Q: What does r2SCAN with HSE06 band edges give for a tungsten-on-antimony substitution in Bi3SbO7 (P-1) (1a position with (x, y, z) = (0, 0, 0))?
A: The number of unpaired electrons in the +1 charge state is 0.00, the number of unpaired electrons in the 0 charge state is 1 and the number of unpaired electrons in the -1 charge state is 0.00.

Task: estimate the r2SCAN result for filled skutterudite TbFe4P12 (100) (4 P termination above 4 Fe and, on the other side, TbP4 termination above 4 P).
Answer: average surface formation energy 1.43 J/m2 and mean tensile surface stress averaged over in-plane directions 0.0 N/m

Task: estimate the r2SCAN result for a (112)-oriented surface of FePd3 intermetallic (I4/mmm) (FePd3 termination above FePd3).
Answer: surface relaxation Δz of the outer Fe atoms (relative to the slab center, outward positive) -0.17 angstrom and surface relaxation Δz of the outer Pd atoms (relative to the slab center, outward positive) 0.01 angstrom

Q: What does r2SCAN+rVV10 give for the (010) surface of Sr3SbP (Pnma) (ending in half a plane of SrSb over Sr)?
A: The calculated surface band gap is 0.59 eV.

Q: What does r2SCAN give for a dilute boron-on-silicon substitution in type-I clathrate Ba4Si23?
A: The heat of solution ΔH_sol at the solubility limit is 0.28 eV and the misfit volume ΔV is -14.3 Å³ per solute atom.

Task: estimate the HSE06 result for a disordered solid solution of Ba3V0.2Nb1.8O8 (R-3m).
Answer: calculated Eg 5.69 eV

Task: estimate the r2SCAN with HSE06 band edges result for a vacant boron site in Sr3SbBO3 (P63/mmc) (growth conditions most conducive to defect formation).
Answer: formation energy with the Fermi level at midgap 4.97 eV

Task: estimate the r2SCAN result for a neutral Ge vacancy in Bi12GeO20 (I23) (Ge-rich).
Answer: unrelaxed defect formation energy 11.74 eV and change in net magnetic moment 2 μ_B

Q: What does HSE06 give for a phosphorus-on-carbon substitution neighboring an oxygen interstitial in 4H-SiC?
A: The total spin moment for q = -1 is 0 μ_B.

Q: What does r2SCAN with HSE06 band edges give for a fluorine-on-oxygen substitution in Y4Ga2O9 (yttrium gallium oxide) (P21/c) (site 4e, (x, y, z) = (0.19, 0.01, 0.61), μ limit with the lowest defect E_form) (remark: further charges may be stable)?
A: The formation energy at the VBM for charge state +1 is -3.13 eV.

Q: What does r2SCAN with HSE06 band edges give for O vacancy in Zr2WO4(PO4)2 (Pbcn) (site 8d at 0.03 0.17 0.42, in the growth that favours it most) (remark: further charges may be stable)?
A: The formation energy at the VBM for charge state +2 is -3.63 eV, the formation energy at the VBM for charge state +1 is 0.02 eV and the formation energy at the VBM for charge state 0 is 2.62 eV.

Q: What does r2SCAN+U give for a disordered solid solution of GdVxTi1−xO3 (x = 0.875) (Pnma)?
A: The alloy mixing energy E_mix is -4.4 meV per atom, the interaction parameter of mixing Ω_mix is -0.202 eV per shared site, the net magnetic spin moment μ_spin is 1.03 μ_B/atom, the calculated density is 7.35 g/cm^3 and the relative volume of mixing ΔV_mix/V_Vegard is -0.1 %.

Task: estimate the HSE06 result for calcite-type VBO3 (10-14) (R-3c) (O termination above VBO, from the bulk band edges).
Answer: electron affinity χ 4.02 eV

Q: What does r2SCAN with HSE06 band edges give for Li on Au's site in LiAuF4 (C2/c) (remark: further charges may be stable)?
A: The number of unpaired electrons in the 0 charge state is 2, the number of unpaired electrons in the -1 charge state is 1 and the number of unpaired electrons in the -2 charge state is 0.00.

Task: estimate the r2SCAN result for a (100)-oriented surface of Pt2AuAl intermetallic (P4/mmm) (a half layer of Pt termination above AuAl).
Answer: surface relaxation Δz of the outer Pt atoms (relative to the slab center, outward positive) -0.29 angstrom

Q: What does r2SCAN+rVV10 give for PaHCl2 (R3m)?
A: The protactinium site moment is 1.16 μ_B and the hydrogen site moment is 0.04 μ_B.